Simulation summary

Compound; Symmetry; System; Functional; Calculated bandgap [eV]
In3Ga2P2Sb3; C2, monoclinic; +0.8% (010) biaxial strain; hybrid DFT (HSE06); 0.78